Computed values

Within HSEsol, a two-dimensional crystal of Ga4Se3S (+0.5% biaxial strain in its plane) is found to have an electron affinity of 3.5 eV.
Within PW91, a two-dimensional crystal of platinum disulphide is found to have an electron affinity of 4.6 eV.
Within GGA-PBE, a two-dimensional crystal of gallium monotelluride (on the lattice of GaSe) is found to have an electron affinity of 3.7 eV.
A two-dimensional crystal of molybdenum(IV) telluride was studied in HSE, where its electron affinity equals 3.5 eV.